First-principles data

When Ba on Al's site in InAlP2 (P-4m2) is calculated with r2SCAN meta-GGA, the nearest-neighbour Ba–P distance, charge state +2 is 3.01 Å, the off-center distance of the Ba dopant, charge state +2 is 0.87 Å, the nearest-neighbour Ba–P distance, charge state 0 is 2.89 Å, the off-center distance of the Ba dopant, charge state 0 is 0.67 Å, the nearest-neighbour Ba–P distance, charge state -1 is 2.95 Å and the off-center distance of the Ba dopant, charge state -1 is 0.63 Å.